According to PBE+D3(BJ), a two-dimensional (2D) nanosheet of TaMo3SeTe7 has a density of states within about 0.2 eV of the Fermi level of 0.323 states/eV per atom. At the WC level, Sr2CuWO6 [I4/m, #87] (remark: doubtful) shows a density of states within about 0.2 eV of the Fermi level of 0.359 states/eV per atom. According to DFT (LDA), Fe2SbTe [P-6m2, #187] has a density of states within about 0.2 eV of the Fermi level of 0.835 states/eV per atom, a mean Fermi velocity of 3.202 10⁵ m/s, a spin polarisation near the Fermi level of -22.30 % and a largest spin moment on one atom of 1.211 μB. According to revTPSS, CaTaPd4P4 [C2/m, #12] has a density of states within about 0.2 eV of the Fermi level of 0.236 states/eV per atom. At the LAK level, Li4PdCdPb2 [R3m] shows a density of states within about 0.2 eV of the Fermi level of 0.273 states/eV per atom. At the RPBE level, WC [P63mc, #186] (cell parameters taken from WN) (remark: doubtful) shows a density of states within about 0.2 eV of the Fermi level of 0.235 states/eV per atom and a mean Fermi velocity of 3.670 10⁵ m/s. At the DFT-PBEsol level, Co6Pd [C2/m, #12] (biaxially strained by -1.2% in the (001) plane) shows a density of states within about 0.2 eV of the Fermi level of 1.049 states/eV per atom, a spin polarisation near the Fermi level of -73.70 %, a largest spin moment on one atom of 1.687 μB and a mean in-plane stress, positive in tension of -4.288 GPa. According to DFT-PBE, hcp Cu (+2% (0001) biaxial strain, out-of-plane dimension fixed) has a density of states within about 0.2 eV of the Fermi level of 0.330 states/eV per atom, a mean Fermi velocity of 9.846 10⁵ m/s and a mean in-plane stress, positive in tension of 5.760 GPa.